InYAl (space group P6_3/mmc) | DFT (PBEsol) | K0 74 GPa
TlInTeS4 (space group I-4) | mBJ | effective mass of electrons 0.62 m₀
BiSbSTe2 (space group Cm), [010] axis strained uniaxially by -2% | r2SCAN+D3(BJ) | longest Te–neighbour distance in the first coordination sphere 3.172 Å | average transverse strain 0.663 %
hexagonal Gd2O3, -1.2% equibiaxial strain in (10-10) | r2SCAN meta-GGA | net magnetization 2.8 Bohr magnetons per atom
TiSeTe (space group P6_3mc) | optB88-vdW (remark: doubtful: it includes the strain energy of another functional's geometry) | heat of formation -0.9 eV atom⁻¹
LaCuGe (space group P-6m2) | WC | electronic DOS in a window of about ±0.2 eV centered on the Fermi energy 0.691 states/eV per atom | Fermi velocity averaged over the Fermi surface 2.519 10⁵ m/s
TiV6Ga (space group Amm2) | r2SCAN meta-GGA | electronic DOS in a window of about ±0.2 eV centered on the Fermi energy 1.167 states/eV per atom
Ba4P2O (space group Cmce), -0.5% biaxial strain in the (001) plane | optB88-vdW | theoretical minimum direct energy gap 1.246 eV